Crystal  Symmetry  System  Theory  Remark  Result
Ti6Rh7Al16  Fm-3m  Hf substituting for Ti, 1 in 6  SevenNet-0 (machine-learned potential)  -  substitution energy -0.1 eV
In4Se3S  -  sheet  DFT-PBEsol  -  calculated band gap 1.7 eV
MgNiP  P6_3/mmc  Se_P center, site fraction 1/8  rVV10  -  density of states within about 0.4 eV of the Fermi level 0.453 states/eV per atom
ZrPd2Ag(110) slab  P4/mmm  4.8 Å slab  DFT-r2SCAN  -  density of states within about 0.2 eV of the Fermi level 0.383 states/eV per atom
FeCoPd2Ni5  Cm  -  DFT-r2SCAN  -  Poisson's ratio (Hill average) 0.324; longitudinal speed of sound in a polycrystal 5.623 km/s; transverse speed of sound in a polycrystal 2.870 km/s; elastic Debye temperature 420.7 K
monoclinic hafnium(IV) oxide(110) slab  -  7.2 Å slab  TM  doubtful: it includes the strain energy of another functional's geometry  surface energy 1.6 J/m2
MnSnS4  P2/m  sheet, 1 layer  DFT-HSE06  -  calculated band gap 0.9 eV
Sc2ZrAl5(100) slab  I4/mmm  6.1 Å slab  DFT-PBEsol  -  calculated band gap 0.0 eV